compound	case	theory	remark	result
bare tungsten(110)	reaction SiH3(NiPr2) → SiH2(NiPr2)* + H* (SiH3(NiPr2) = (diisopropylamino)silane) at a full inhibitor layer of (dimethylamino)trimethylsilane (bound by SiMe3(NMe2) → SiC5H14N* + ½ H2; 2.0 per nm²), lateral cell area: 1.48 nm²	r2SCAN+rVV10	not checked against measurements; other bonds change too; the inhibitors move aside, over an unknown barrier	ΔE, separated reactants → adsorbed products -2.88 eV
AlN(0001) with a mixed 3:1 NH$_2$:NH$_3$ termination, one group on every top Al atom	reaction N-H* + HfCpCl3 → N-Hf(C5H5)Cl2* + HCl (HfCpCl3 = trichloro(cyclopentadienyl)hafnium), lateral cell area: 1.00 nm²	rev-vdW-DF2//r2SCAN+rVV10	not checked against measurements; the adsorbed by-product has given its proton to another atom; the polar slab has an unscreened field	ΔE, separated reactants → adsorbed products 0.19 eV; gaseous product desorption energy 0.12 eV
reaction Al(hfac)(CH3)* → Al(hfac)* + CH3* on Al-terminated θ-CuAl2(001)	hfac: hexafluoroacetylacetonate	RPBE//rev-vdW-DF2	this method puts whole depositions too far uphill	reaction energy at infinite separation of the adsorbed species 0.88 eV
reaction cyclo[CH(SiH3)CHCHCHCH]* → cyclo[CH(SiH2)CHCHCHCH]* + H* on Si-terminated TiSi(210) (axes b < c < a)	-	rev-vdW-DF2	not checked against measurements	reaction energy at infinite separation of the adsorbed species -0.02 eV
the reaction MoO2Br2* + Si* → MoO2Br* + SiBr* on Si-terminated Mo3Si(110)	-	r2SCAN+rVV10//rev-vdW-DF2	this method puts whole depositions too far uphill	reaction energy at infinite separation of the adsorbed species 0.29 eV
amorphous SiO$_2$ functionalized with Si-CH$_3$ at 4.1 groups per nm²	etch step (*O)3Si(CH3) + H2O(g) → (*O)3Si(OH) + CH4(g) (H2O replacing CH3), Si site, reactant r(Si-O) = 1.61, 1.64, 1.66 Å and r(Si-C) = 1.84 Å, rupture of the 1.84 Å bond, A$_{cell}$ = 1.45 nm²	HSE06-D3(BJ)//r2SCAN+rVV10	not checked against measurements; may include the release of crowding strain; one patch of a glass that a learned potential made; one site of one small amorphous model	energy of reaction for infinitely separated reactants and products -1.13 eV; final-state energy relative to the separated reactants (products still adsorbed) -1.27 eV; E$_{des}$ of the gaseous product 0.13 eV
CH$_2$NH_ads → CH$_2$_ads + NH_ads step on the Ru/Si-terminated surface of CsCl-type RuSi(110)	-	rev-vdW-DF2	not checked against measurements	reaction energy at infinite separation of the adsorbed species 0.02 eV
the reaction Ti(N(CH3)2)3(Cp)* + H* → Ti(N(CH3)2)3* + CpH* on N/Ti-terminated TiN(100)	-	optB88-vdW//rev-vdW-DF2	this method puts whole depositions too far uphill	reaction energy at infinite separation of the adsorbed species -1.15 eV
surface reaction RuCl₂(CO)₃(ads) + Zn(ads) → RuCl(CO)₃(ads) + ZnCl(ads) on Ru(0001)	-	optB88-vdW//rev-vdW-DF2	this method puts whole depositions too far uphill	reaction energy at infinite separation of the adsorbed species -0.24 eV
the reaction MoCp2Cl2* → Mo(cyclo[CCHCHCHCH])CpCl2* + H* on Mo(110)	-	rev-vdW-DF2	this method puts whole depositions too far uphill	reaction energy at infinite separation of the adsorbed species -3.82 eV
fluorinated α-Al2O3(0001), with 15.3 bridging F per nm²	etch step *AlF3 + HF(g) → *AlF3-F + H (on 1 O) (HF splitting its H-F bond), periodic slab with a lateral area of 1.37 nm²	r2SCAN+rVV10	not checked against measurements; a surface atom is also pulled from its site; the reacting atom has left the lattice	relative energy of the product (separated reactants = 0) 0.32 eV
formation of cyclo[CCCHCHCHCH]* and H* from cyclo[CCHCHCHCHCH]* on the Ir(111) facet	-	optB88-vdW//rev-vdW-DF2	not checked against measurements	reaction energy at infinite separation of the adsorbed species 0.09 eV